plumbous oxide (PbO), two-dimensional (2D) nanosheet / HSE06 / ionization potential (IP) 5.2 eV
O3Br, two-dimensional (2D) nanosheet / HSE06@PBE / ionization potential (IP) 9.4 eV